Calculated properties

crystal & system & theory & remark & result \\
\hline
Ru(0001) surface reaction H* + ZnF* → HF* + Zn* & - & harmonic transition-state theory on optB88-vdW//rev-vdW-DF2 & the same calculation in rev-vdW-DF2 missed its lab check on barriers; the saddle is only one stage's, and another may be higher; DFT didn't follow the whole path & log10 of the forward rate constant in s⁻¹ (200 °C, per site at unit coverages) 2.2; log10 of the forward rate constant in s⁻¹ (300 °C, per site at unit coverages) 4.1; log10 of the forward rate constant in s⁻¹ (400 °C, per site at unit coverages) 5.5; log10 of the backward rate constant in s⁻¹ (300 °C, per site at unit coverages) 12.0 \\
reaction Al(dmap)(CH3)* → Al(dmap)* + CH3* on Cu(111) & dmap: 1-dimethylamino-2-propoxide & harmonic transition-state theory on optB88-vdW//rev-vdW-DF2 & the same calculation in rev-vdW-DF2 missed its lab check on barriers & log10 of the forward rate constant in s⁻¹ (200 °C) 4.8; log10 of the forward rate constant in s⁻¹ (300 °C) 6.2; log10 of the forward rate constant in s⁻¹ (400 °C) 7.2; log10 of the backward rate constant in s⁻¹ (300 °C, per site at unit coverages) 10.8 \\